Calculated properties

Task: estimate the r2SCAN result for monoclinic Sc4SnO in C2/c.
Answer: CIE L* 74, colour parameter a* 1, b* value 1 and C*ab 1

Q: What does r²SCAN+rVV10 give for triclinic K2Bi2SeS3 in P1?
A: The energy separation between the two highest valence bands is 0.20 eV.

Task: estimate the r2SCAN result for Ni4ZnAl3 in P4/mmm.
Answer: DOS at EF 0.44 per eV per atom

Q: What does r2SCAN give for hexagonal ZrAu2Zn3 in P6/mmm?
A: The Zn–Zn nearest-neighbor distance is 2.57 Å, the NN Au–Zn separation is 2.66 Å and the NN Zr–Au separation is 2.97 Å.

Task: estimate the r²SCAN+rVV10 result for orthorhombic K2PbBr4 in Cmmm.
Answer: E_f -1.57 eV/atom

Q: What does r2SCAN give for HoPd2Si2 in I4/mmm?
A: The interband ε2 at 3 eV is 7.5 and the interband ε2 at 5 eV is 7.1.

Q: What does r2SCAN give for rhombohedral YZr3Rh4 in R-3m?
A: The single-crystal elastic constant C11 is 218 GPa, the single-crystal elastic constant C12 is 122 GPa, the single-crystal elastic constant C13 is 93.8 GPa, the single-crystal elastic constant C33 is 112 GPa, the single-crystal elastic constant C44 is 48.5 GPa and the single-crystal elastic constant C14 is 7.9 GPa.

Q: What does r²SCAN+rVV10 give for AgGaTeSe in Cc?
A: The average Bader charge of Ag is 0.24 e, the average Bader charge of Ga is 0.90 e, the average Bader charge of Te is -0.44 e and the average Bader charge of Se is -0.71 e.

Q: What does r²SCAN+rVV10 shifted to the HSE06 gap give for monoclinic Sr4BiPI2 in P2/m?
A: The refractive index nb at 589 nm is 2.74, the refractive index at 589 nm normal to the ab plane is 2.80 and the refractive index for 589 nm light polarised parallel to the a-axis is 3.02.

Q: What does r2SCAN give for Ti3RhPdIn3 in P-6?
A: The shear modulus is 52.7 GPa, the modulus of elasticity in tension is 138 GPa, the Poisson's ratio ν is 0.31, the crystallographic density Dx is 8.09 g/cm^3, the bulk modulus is 122 GPa and the Ranganathan–Ostoja-Starzewski anisotropy index is 0.27.

Task: estimate the r2SCAN result for triclinic CuAu4Si in P-1.
Answer: NN Au–Si separation 2.49 Å and NN Cu–Si separation 2.62 Å

Task: estimate the r²SCAN+U result for trigonal TlCeMgBr6 in P-31c.
Answer: m*_DOS (electrons) 30 m₀, effective conduction band density of states (300 K) 4e+21 cm⁻³, energy separation to the next conduction band of the same spin 0.00 eV, separation between the spin-up and spin-down conduction band minima 0.85 eV, hole density-of-states effective mass 23 m₀ and VB effective density of states at 300 K 2.8e+21 cm⁻³

Task: estimate the r2SCAN result for NaAuGe in Imm2.
Answer: average Bader charge of Na 0.83 e, average Bader charge of Au -0.80 e and average Bader charge of Ge -0.03 e

Q: What does r2SCAN give for tetragonal CaTa2Ir2 in I4/mmm?
A: The absolute value of the nuclear quadrupole coupling constant of tantalum is 1852 MHz and the highest ν_NQR(Ta) is 397 MHz.

Q: What does r2SCAN give for tetragonal EuRu2P2 in I4/mmm?
A: The calculated E_gap is 0.00 eV.

Q: What does r²SCAN+rVV10 give for Na2Ge2Se5 in Pna21?
A: The average Bader charge of Na is 0.86 e, the average Bader charge of Ge is 1.01 e and the average Bader charge of Se is -0.75 e.